When an O atom (bonded to 2 Al at 1.76 to 1.78 Å with an angle of 127°; 4.8 Å from the defect's centre; 1.0 Å into the amorphous Al2O3 from the interface) at an O vacancy (charge 0; 1.0 Å into the amorphous Al2O3 from the interface) in a stack of amorphous Al2O3 on β-Ga2O3(-201) is calculated with PBEsol ΔSCF on HSE06 geometries (remark: atoms' shifts narrowly missed their lab check; one small model of the interface; the glass has partly ordered), the O 1s core-level shift relative to the same atom in the defect-free structure is 0.04 eV, the O 1s ΔBE, initial-state part (with defect minus without, same atom) is 0.03 eV and the final-state contribution to the O 1s core-level shift relative to the same atom without the defect is 0.01 eV.
We ran r2SCAN on r2SCAN+rVV10 geometries on the reaction Mg-O + H2 → Mg-H + H-O of one molecule with one Mg-O bond in MgSiO3 (amorphous) (for a single typical 1.99 Å bond, target Mg 5-fold coordinated by O, leaving O attached to 1 Si and 2 Mg at 121° and 145° to the bond) (remark: not checked against measurements; a learned potential made the glass; the search is unsure in glasses with a metal) and found that its E(pre-reaction complex) − E(empty glass) − E(free molecule) is 0.32 eV.
We ran optB86b-vdW on r2SCAN geometries on vacancy-mediated Bi diffusion in titanium trialuminide (space group #139) (on the Al sublattice, in a pair with one Al vacancy) (remark: not checked against measurements; an upper bound; activation energies built on it missed their lab check) and found that its in-plane migration barrier, (001) plane is 0.88 eV, its upper bound on the migration barrier for three-dimensional diffusion is 1.61 eV and its highest saddle-point energy for solute jumps, relative to the most stable solute–vacancy pair is 0.47 eV.
We ran r2SCAN ΔSCF on r2SCAN+rVV10 geometries on a surface Si atom (bonded to 2 Si and Ge, and to O of the adsorbate; 0.7 Å below the adsorbate-free surface's top heavy atom) beside intact adsorbed iPrOH on buckled-dimer Si0.5Ge0.5(100)p(2×2) surface without adsorbates (areal coverage of 0.82 per square nanometer) (remark: one random arrangement of the alloy) and found that its Si 2p3/2 core-level binding energy (CLBE, from the surface's pre-adsorption vacuum level, aligned to one measured peak) is 105.05 eV, its binding energy offset of the silicon 2p3/2 photoemission peak from the substrate's own peak is 0.85 eV, its initial-state term of ΔEB(Si 2p3/2) relative to the substrate line is 0.66 eV and its final-state (screening) contribution to the Si 2p3/2 binding energy shift from the substrate line is 0.19 eV.
We ran r²SCAN on an ordered alloy formed by replacing 1 out of every 8 N atoms with O in aluminum nitride (space group #186) (neutral wurtzite-based Al8N7O cell of symmetry P1, uniaxial tensile stress along [0001], transverse and shear stresses relaxed) (remark: the cell distorts with no load, and only one orientation of that was followed; a metastable form, as the cell has a lower one with no load) and found that its stored elastic energy at 1% elongation is 1.1 meV per atom, its stored elastic energy at 2.5% elongation is 6.9 meV per atom, its stored elastic energy at 5% elongation is 27.8 meV per atom, its stored elastic energy at 7.5% elongation is 61.7 meV per atom, its stored elastic energy at 10% elongation is 107.1 meV per atom and its stored elastic energy at 12.5% elongation is 161.0 meV per atom.
When the reaction chd* → cyclo[CH2CHCHCHCHCH]* + H* on Mo(110) precovered with 1.1 PhMe per nm² (1.75 nm² cell, chd: 1,3-cyclohexadiene) is calculated with rev-vdW-DF2 (remark: this method missed its lab check on clean surfaces' barriers; any barrier to entering the layer is left out), the transition-state energy referenced to the vapor-phase reactant is -2.27 eV.
We ran r²SCAN on the point defect Fe_La in A-type lanthanum oxide (total magnetic moment 6 μB for q = +3 and 7 μB for q = +2, metastable configuration at q = +3) (remark: the same atoms are lower as another defect; may be a broken-symmetry spin state; the spin is unsure; a lower electronic state was found; from an extrapolated curve; such values missed their lab check) and found that its energy released on relaxing charge state +3 from the equilibrium geometry of charge state +2 to its own is 0.96 eV and its Huang-Rhys parameter for charge state +3, from the relaxed geometry of charge state +2 is 26.
We ran HSE06 ΔSCF on r2SCAN geometries on a Ta_Hf-Mg_Hf pair in HZO (space group #7) (polar orthorhombic phase, Hf and Zr in alternate (001) planes, charge -1, atom: Mg with 7 O at 2.05 to 2.49 Å, part of the defect) (remark: such values missed their lab check, which had only other elements; the frozen core may make Mg's shifts 10 to 20% too large) and found that its Mg 2p binding energy minus that of magnesium substituting for hafnium in charge state -2 is 0.23 eV.